Simulation summary

(111) cleavage with Pt replacing Cu atoms at the fracture plane in Cu in Fm-3m (4.52 Pt per nm² or 1 per 4 primitive cells of the plane, neutral cell, cut between atomic planes 2.06 Å apart) was studied in r2SCAN meta-GGA, where its rigid separation energy (rigidly separated, far apart) equals 3.069 J/m².
Cleavage through a sheet of Cu on Ru sites in the (0001) plane of Ru in P63/mmc (3.95 Cu per nm² or 1 per 4 primitive cells of the plane, neutral cell, cut between atomic planes 2.13 Å apart) was studied in r2SCAN meta-GGA, where its rigid separation energy (at a rigid opening of 2.2 Å) equals 4.776 J/m² and its rigid separation energy (rigidly separated, far apart) equals 5.233 J/m².
(0001) cleavage with Cd replacing Co atoms at the fracture plane in Co in P6_3/mmc (4.78 Cd per nm² or 1 per 4 primitive cells of the plane, neutral cell, cut between atomic planes 1.98 Å apart) was studied in GGA-PBEsol, where its rigid separation energy (at a rigid opening of 2.2 Å) equals 3.984 J/m² and its rigid separation energy (rigidly separated, far apart) equals 4.276 J/m².
(111) cleavage with Mg replacing Rh atoms at the fracture plane in Rh in Fm-3m (4.0 Mg per nm² or 1 per 4 primitive cells of the plane, neutral cell, cut between atomic planes 2.19 Å apart) was studied in r2SCAN meta-GGA, where its rigid separation energy (at a rigid opening of 0.25 Å) equals 0.401 J/m², its rigid separation energy (at a rigid opening of 0.45 Å) equals 1.009 J/m², its rigid separation energy (at a rigid opening of 0.49 Å) equals 1.138 J/m², its rigid separation energy (at a rigid opening of 0.65 Å) equals 1.646 J/m², its rigid separation energy (at a rigid opening of 0.9 Å) equals 2.357 J/m² and its rigid separation energy (at a rigid opening of 1.4 Å) equals 3.357 J/m².
Cleavage on the (100) plane of Mo in Im-3m (cut between atomic planes 1.58 Å apart) was studied in r2SCAN meta-GGA (remark: r2SCAN probably overstates the clean faces' magnetism), where its rigid separation energy (at a rigid opening of 0.15 Å) equals 0.175 J/m², its rigid separation energy (at a rigid opening of 0.3 Å) equals 0.609 J/m², its rigid separation energy (at a rigid opening of 0.45 Å) equals 1.179 J/m², its rigid separation energy (at a rigid opening of 0.6 Å) equals 1.807 J/m², its rigid separation energy (at a rigid opening of 0.68 Å) equals 2.154 J/m² and its rigid separation energy (at a rigid opening of 0.8 Å) equals 2.674 J/m².
Cleavage along a (111) plane decorated with O interstitials in Al in Fm-3m (3.63 O per nm² or 1 per 4 primitive cells of the plane, neutral cell, cut between atomic planes 2.30 Å apart) was studied in r2SCAN meta-GGA, where its rigid separation energy (at a rigid opening of 2.2 Å) equals 1.187 J/m² and its rigid separation energy (rigidly separated, far apart) equals 1.328 J/m².
Cleavage along a (111) plane decorated with H interstitials in Si in Fd-3m (3.9 H per nm² or 1 per 2 primitive cells of the plane, neutral cell, cut between atomic planes 2.36 Å apart) was studied in r2SCAN meta-GGA, where its rigid separation energy (at a rigid opening of 0.25 Å) equals 0.170 J/m², its rigid separation energy (at a rigid opening of 0.45 Å) equals 0.405 J/m², its rigid separation energy (at a rigid opening of 0.65 Å) equals 0.658 J/m², its rigid separation energy (at a rigid opening of 0.9 Å) equals 0.946 J/m², its rigid separation energy (at a rigid opening of 1.4 Å) equals 1.390 J/m² and its rigid separation energy (at a rigid opening of 2.2 Å) equals 1.701 J/m².
(110) cleavage with Ni replacing Fe atoms at the fracture plane in Fe in Im-3m (4.55 Ni per nm² or 1 per 4 primitive cells of the plane, neutral cell, cut between atomic planes 1.97 Å apart) was studied in GGA-PBEsol, where its rigid separation energy (at a rigid opening of 2.2 Å) equals 5.015 J/m² and its rigid separation energy (rigidly separated, far apart) equals 5.492 J/m².
Within r2SCAN meta-GGA, cleavage through a sheet of interstitial H in the (0001) plane of SiC in P63mc (4H polytype, 24.4 H per nm² or 2 per primitive cell of the plane, neutral cell, cut between atomic planes 1.89 Å apart, with Si outermost on one side and C on the other) (remark: the guests by themselves already part the crystal) is found to have a rigid separation energy (at a rigid opening of 0.25 Å) of 0.004 J/m², a rigid separation energy (at a rigid opening of 0.45 Å) of 0.009 J/m², a rigid separation energy (at a rigid opening of 0.52 Å) of 0.011 J/m², a rigid separation energy (at a rigid opening of 0.65 Å) of 0.014 J/m², a rigid separation energy (at a rigid opening of 0.9 Å) of 0.020 J/m² and a rigid separation energy (at a rigid opening of 1.4 Å) of 0.030 J/m².